{"formula": "CaGa2O4", "sg": "Pna21", "case": "at 600 K", "xc": "r²SCAN", "phonon frequency below which 50% of the heat is carried [cm-1]": 44, "phonon frequency below which 90% of the heat is carried [cm-1]": 179}
{"formula": "rhombohedral Sr₂NCl", "sg": "No. 166", "case": "T = 300 K", "xc": "r²SCAN", "phonon frequency below which 50% of the heat is carried [cm-1]": 76, "phonon frequency below which 90% of the heat is carried [cm-1]": 143}